Compound; Space group; Method; Calculated energy gap including spin-orbit interaction [eV]; experimental value
Fe1 Mo2 W1; Cmmm, no. 65; r2SCAN meta-GGA; 0.00; -
As3 Pt1 Sr2; Fmmm, no. 69; HSE06 hybrid DFT; 0.00; -
EuIrIn4; Pmma; r2SCAN meta-GGA; 0.00; -
In1 Mg5 Pt1; P4/mmm, no. 123; r2SCAN meta-GGA; 0.00; -
Sc8SiTe4Se3; R-3m; r2SCAN meta-GGA; 0.00; -
Pt1 Yb2; Pnma, no. 62; r2SCAN meta-GGA; 0.00; -
ScHfCu; P4/nmm; r2SCAN meta-GGA; 0.00; -
O1 Pa1 Po1; P4/nmm, no. 129; r2SCAN+rVV10; 0.00; -
In1 La2 Se5 Zn1; Cmc21, no. 36; HSE06 hybrid DFT; 0.00; -
Pd2 Pt1 Te6; C2/m, no. 12; r2SCAN+rVV10; 0.00; -
Ac3 Br1 N3; R-3, no. 148; r2SCAN+rVV10; 0.00; -
La1 Rh1 Sb1; I41md, no. 109; r2SCAN+rVV10; 0.00; La1 Rh1 Sb1 (Pnma): band gap 0 eV (a metal, no gap)
Ir4 Ni3 Ru2; C2/m, no. 12; r2SCAN meta-GGA; 0.00; -
K2 Te2 Tl1; Ibam, no. 72; r2SCAN+rVV10; 0.00; -
Cr1 Na2 Te6 Ti2; P-1, no. 2; r2SCAN+rVV10; 0.00; -
Au4SnGe; P-1; r2SCAN meta-GGA; 0.00; -